First-principles data

Task: estimate the rev-vdW-DF2 result for SiH4 adsorbed on θ-TaN(0001) whose next N layer is fully replaced by NH (molecular adsorption, coverage 1.12 nm⁻²) (remark: not checked against measurements; an idealized termination).
Answer: adsorption energy E_ads (negative = exothermic) -0.20 eV

Q: What does r²SCAN-D4//ωB97X-D3(BJ) give for dissociative ionization of gaseous C3F8 by electron impact to give C2F5 + CF3⁺ + 2 e⁻ (parent molecule: octafluoropropane)?
A: The thermochemical threshold Eth(0 K) is 12.71 eV.

Task: estimate the ωB97M-V/SMD//B3LYP-D4 with 12 explicit outer waters result for [Fe(NO3)2(H2O)4]⁺ in aqueous solution (octahedral, sextet, ligand bound by 2 O; ligand, in any protonation state: nitrate).
Answer: total IAO charge of the explicit outer hydration shell 0.56 e

Q: What does LAK on r²SCAN geometries give for an In atom (bonded to 5 O; to 6 O without the defect; 2.97 Å from the defect) at an O vacancy holding one H (charge +1; as H on metal; the missing O was bonded to 4 In; nearest metals In at 2.1 Å, In at 2.2 Å, In at 2.3 Å, In at 3.0 Å and Ga at 3.3 Å) in amorphous In-Ga-O with In:Ga = 3:1 (remark: such values missed their lab check, which had only other elements; a learned potential made the glass; the sign means little, as η is near 1)?
A: The QCC C_Q for In-115 is 274 MHz.

Q: What does r²SCAN+rVV10 give for a surface Al atom (bonded to 3 N, and to O of the adsorbate; 0.1 Å below the adsorbate-free surface's top heavy atom) beside intact adsorbed H2O2 on bare (10-10) face of AlN (coverage 1.08 × 10¹⁴ cm⁻²) (remark: at best metastable, as a reacted form is lower)?
A: The Al-N bond length (min) is 1.79 Å, the maximum Al–N bond length is 1.87 Å and the bond length between surface Al and adsorbate O is 1.91 Å.

Q: What does optB88-vdW//rev-vdW-DF2 give for Al–Cl scission on Al/Ir-terminated IrAl(110) (*Al(N(CH3)2)Cl → *Al(N(CH3)2) + *Cl) (remark: the same calculation in rev-vdW-DF2 missed its lab check)?
A: The activation barrier relative to the adsorbed reactant is 0.93 eV.

Task: estimate the r²SCAN result for Si-for-Mo substitution at the (112)[1-10] symmetric tilt grain boundary in MoSi2 with the C11b structure (ground-state site, a single antisite atom per 0.82 nm²).
Answer: d_min(Si-Si) from the antisite atom 2.42 Å, shortest Si-Mo bond length at the antisite atom 2.42 Å, Bader atomic charge, Si antisite atom 0.04 e and volume of the Voronoi cell centred on the Si antisite atom 15.5 Å3

Task: estimate the HSE06 on r²SCAN geometries result for an O atom (bonded to 1 In, 2 Ga and 1 Zn; 2.54 Å from the defect) at an O vacancy holding two H (charge 0; as two H on metals; the missing O was bonded to 3 In and 1 Zn; nearest metals Zn at 1.9 Å, In at 2.2 Å, In at 2.2 Å, In at 2.3 Å and Ga at 3.1 Å) in a-InGaZnO4 obtained at a quenching rate of 3 K ps⁻¹ (remark: such values missed their lab check; a learned potential made the glass).
Answer: ¹⁷O C_Q 2.98 MHz

Task: estimate the LAK on r²SCAN geometries result for Si-site-doped SiGe (F-43m) with 8.7×10²⁰ In atoms per cm³ (3.7% of that sublattice) (ordered alloy, neutral dopants in a periodic supercell, undoped r2SCAN lattice parameters, without SOC) (remark: the same calculation in HSE06 missed its lab check; the mass is rough, as the band is strongly mixed).
Answer: hole Drude effective mass 0.355 mₑ and unscreened free-carrier plasma energy 1.84 eV

Task: estimate the HSE06-D3(BJ)//r²SCAN+rVV10 result for the reaction Sn* + 4 F* + CH4(g) → Sn vacancy + SnF3(CH3)(g) + HF(g) at a top Sn atom (originally bonded to 6 F) on SnF4 (001) (1.65 nm² surface cell) (remark: r2SCAN+rVV10 missed its lab check on which materials etch).
Answer: ΔE_overall per atom removed 4.20 eV

Q: What does r²SCAN+rVV10 give for the etch step (*Si)GeHF2 → *SiH + GeF2(g) (GeF2 leaving) on Si(111) with one H bonded to every outermost Si atom (1.15 nm² surface cell)?
A: The bond distance of the new Si–H bond in the final state is 1.50 Å.

Q: What does LAK give for YNiGe (space group Pnma) (r2SCAN structure, axes b < a < c)?
A: The specific Sharvin conductance, (111) plane is 0.519 ×10¹⁵ S/m².

Q: What does r²SCAN give for the aluminum impurity in the Σ = 5 (001) twist grain boundary of bcc molybdenum (solute coverage 1.01 atoms/nm²) (remark: this method missed its lab check)?
A: The most negative segregation energy among the sites, from the most stable site in bulk Mo (negative = attractive) is -0.29 eV.

Task: estimate the ωB97M-V//ωB97X-D3(BJ) result for gaseous GeH2(CF3) (name: dihydrido(trifluoromethyl)germanium).
Answer: ΔE for cation relaxation from the neutral equilibrium structure -0.96 eV and E(anion//anion) − E(anion//neutral) -0.73 eV

Q: What does r²SCAN with a full core hole give for an O atom (of a hydroxyl; neighbours In at 2.15 Å (which has 6 O), In at 2.24 Å (5 O), In at 2.36 Å (6 O); H at 1.065 Å; 1.06 Å from the defect) at interstitial H (charge +1; as a hydroxyl; nearest metals In at 2.6 Å, In at 2.6 Å, In at 2.7 Å, In at 2.8 Å and In at 2.8 Å) in amorphous In-Zn-O with In:Zn = 1:1 (broadening = 1 eV, energy calibrated to expt. ZnO peak) (remark: such values missed their lab check; a learned potential made the glass; includes a lasting rearrangement of the glass)?
A: The O K-edge absorption onset at a cross section of 0.25 Mb is 532.41 eV, the centroid energy of the O K-edge absorption spectrum between 528 and 548 eV is 539.41 eV, the O K-edge XAS peak position (1st of 2 peaks) is 533.7 eV and the O K-edge NEXAFS peak energy (2nd peak out of 2) is 540.7 eV.

Q: What does ωB97M-V//ωB97X-D3(BJ) give for the fragmentation of gaseous GaH(NH2) into GaH and NH2⁻ upon electron capture (remark: not checked against measurements)?
A: The thermochemical threshold Eth(0 K) is 1.44 eV.